Calculated properties

| Crystal | Space group | Functional | Result |
|---|---|---|---|
| Si4GeC3 | P-43m | PET-OMAD-S (machine-learned potential) | Hill shear modulus 104.9 GPa; Young's modulus (Voigt–Reuss–Hill average) 257.9 GPa; highest phonon frequency at q = 0 for the cell used in the calculation 663.2 1/cm; energy of mixing ΔE$_{mix}$ (reference states: SiC and SiGe, both in space group F$\bar{4}$3m) 367.8 meV atom⁻¹; ν$_{VRH}$ 0.229; H$_{V}$ (empirical estimate) 15.84 GPa |
| ScGaAlN$_{3}$ | P3m1 | PET-OMAD-S (machine-learned potential) | Hill shear modulus 140.8 GPa; Young's modulus (Voigt–Reuss–Hill average) 349.5 GPa; stiffness matrix element C11 453.4 GPa; stiffness matrix element C12 130.7 GPa; stiffness matrix element C13 91.23 GPa; stiffness matrix element C33 489.4 GPa |